Computed values

Q: What does r2SCAN+rVV10 give for P3Se4 [R-3m]?
A: The volume is 20.4 Å³ per atom.